Calculated properties

α-cristobalite SiO2(101) surface with 4.9 single silanol groups per nm², band of the O-H stretch of hydrogen-bonded OH bonded to Si (one mode per cell) at the reacting site after the step O-HfCl2(OH)* + H2O → O-HfCl(OH)2* + HCl (earlier: HfCl4 binds at O-H and loses Cl as HCl, then H2O replaces the grafted group's Cl with OH, releasing HCl), 1.6 nm² supercell by PBEsol (remark: not checked against measurements; the product may have lower forms; rough, from few k-points) → integrated IR absorption intensity per cell, summed over both in-plane polarisations 1800 km/mol
clean Ir(111) surface, band of the bend of IrH bonded to 9 Ir (the higher in wavenumber of 2 such; one mode per cell) at the reacting site before the step Me* + H* → CH4 (earlier: CH4 dissociates at a bond to H), 1.0 nm² supercell by PBEsol (remark: not checked against measurements) → IR intensity per cell with the field normal to the surface 0.1 km/mol
hydroxyl-covered (0001) face of alpha-Al2O3 with 15.3 bridged OH groups/nm², band of the symmetric Si-C stretch of CH3 bonded to Si (one mode per cell) at the reacting site before the step O-SiMe3* + AlMe3 → O-AlMe2* + SiMe4 (earlier: SiMe3(NMe2) binds at O-H and loses NMe2 as HNMe2), 1.4 nm² supercell by PBEsol (remark: not checked against measurements; rough, from few k-points) → integrated IR absorption intensity per cell, summed over both in-plane polarisations 46 km/mol
NH2/NH-terminated β-Si3N4(0001) (6.0 NH2 nm⁻², 6.0 NH nm⁻²), band of the Si-N stretch of NH2 bonded to Hf and Si (4 modes per cell) at the reacting site after the step N-H* + Hf(OMe)4 → N-Hf(OMe)3* + MeOH, 1.5 nm² supercell by PBEsol (remark: not checked against measurements; the product may have lower forms; rough, from few k-points) → integrated IR absorption intensity per cell, summed over both in-plane polarisations 510 km/mol
amorphous InGaZnO4 surface with 6.9 OH groups per nm², band of the bend of OH bonded to two Zn (mixed with the W-F stretch of F bonded to W; the lower in wavenumber of 2 such; one mode per cell) at the reacting site before the step O-H* + O-WF5* → (O)2WF4* + HF (earlier: WF6 binds at O-H and loses F as HF), 1.2 nm² supercell by rev-vdW-DF2 (remark: not checked against measurements; one small patch, and a learned potential made the glass) → IR intensity per cell with the field normal to the surface 22 km/mol
Ge(100)-(2×1) with coadsorbed SH and H (one pair per dimer, all SH along one edge of the dimer row), band of the Mo-Cl stretch of Cl bonded to Mo (mixed with the skeletal bend at Mo bonded to Cl, two O and S; one mode per cell) at the reacting site after the step S-H* + MoO2Cl2 → S-MoO2Cl* + HCl, 1.3 nm² supercell by PBEsol (remark: not checked against measurements; the product may have lower forms) → IR intensity per cell with the field normal to the surface 0.1 km/mol
Si(111), with one OH on each top Si atom, band of the antisymmetric C-H stretch of CH3 bonded to Si (6 modes per cell) at the reacting site after the step O-H* + SiMe3(NMe2) → O-SiMe3* + HNMe2, 1.2 nm² cell by PBEsol (remark: not checked against measurements; an idealized termination; the product may have lower forms) → IR intensity per cell with the field normal to the surface 9.6 km/mol
Mo(110) with 0.5 ML O in threefold hollows, (2×1), band of the up-and-down vibration of H bonded to three Mo (mixed with the in-plane vibration of H bonded to three Mo; 2 modes per cell) at the reacting site after the step H2 → H* + H* (H2 dissociates at a bond to H), 1.1 nm² supercell by r2SCAN+rVV10 (remark: not checked against measurements; the product may have lower forms) → IR intensity per cell with the field normal to the surface 3.1 km/mol
bare Ru(0001), band of the Ru-C stretch of CH bonded to two C and Ru (mixed with the skeletal bend at CH bonded to two C and Ru; one mode per cell) at the reacting site after the step C5H5* → C5H4* + H* (earlier: Cp is adsorbed alone), 1.0 nm² cell by r2SCAN+rVV10 (remark: not checked against measurements; the product may have lower forms) → IR intensity per cell with the field normal to the surface 0.0 km/mol
H-covered In0.5Ga0.5P(001)-2×2, band of the P-H stretch of PH bonded to Ga, In and P (one mode per cell) at the reacting site before the step Zn(CH3)2(g) + H* → ZnCH3* + CH4(g) (at a surface P atom; with one H on each dimer), 1.3 nm² cell by PBEsol (remark: not checked against measurements) → IR intensity per cell with the field normal to the surface 1.4 km/mol
OH-terminated monoclinic HfO2(001) (7.6 bridging OH nm⁻²), band of the antisymmetric Hf-O stretch of O bonded to three Hf (mixed with the Hf-O stretch of O bonded to two Hf; the 3rd highest in wavenumber of 3 such; one mode per cell) at the reacting site after the step O-H* + (O)2HfCl2* → (O)3HfCl* + HCl (earlier: HfCl4 binds at O-H and loses Cl as HCl, then the grafted group loses Cl as HCl to another O-H; one surface proton had also moved), 1.1 nm² supercell by PBEsol (remark: not checked against measurements; the product may have lower forms) → IR intensity per cell with the field normal to the surface 1.1 km/mol